ωB97X-D3(BJ) gives the homogeneous gas-phase protolytic reaction between BBr2F and HF producing BBrF2 and HBr a B-Br distance (reacting bond in the first reactant) of 1.90 Å, a B-Br Mayer bond order (reacting bond in the first reactant) of 1.34, a Hirshfeld charge on the B in the first reactant of 0.20 e, a H-F distance (reacting bond in the second reactant) of 0.93 Å and a H-F Mayer bond order (reacting bond in the second reactant) of 0.97.
ωB97X-D3(BJ) predicts that the reactant complex of the gas-phase ligand exchange MoBr4 + BCl3 → MoBr3Cl + BBrCl2 (triplet) has a B-Br distance (bond that the reaction forms) of 3.44 Å and a B-Br Mayer bond order (bond that the reaction forms) of 0.03.